First-principles data

- interstitial Cu at the Σ5 (001) twist grain boundary in diamond-cubic Si, charge state +1, one solute atom per 1.48 nm²: HSE06 (remark: not checked against measurements; no finite-size charge correction) segregation energy from an interstitial site in bulk Si (negative if bound) (most stable site) -0.61 eV